First-principles data

According to rev-vdW-DF2, the band of the antisymmetric Ge-H stretch of GeH2 bonded to Ge (one mode per cell) at the reacting site after the step Ge2H6(g) → Ge2H5* + H* (at neighbouring atoms of two dimers in one row (bare Si and bare Si)) on bare silicon (001) surface with a 2×1 reconstruction (slab model with a cell area of 2.4 nm²) (remark: not checked against measurements; the product may have lower forms) has an out-of-plane IR intensity per cell of 0.9 km/mol.

According to rev-vdW-DF2, the band of the O-H stretch of OH bonded to Si (2 modes per cell) at the reacting site before the step O-H* + Mo(NtBu)2(NMe2)2 → O-Mo(NtBu)2(NMe2)* + HNMe2 on α-cristobalite SiO2(101) with 4.9 single silanols per nm² (1.6 nm² cell) (remark: not checked against measurements) has an out-of-plane IR intensity per cell of 5.0 km/mol.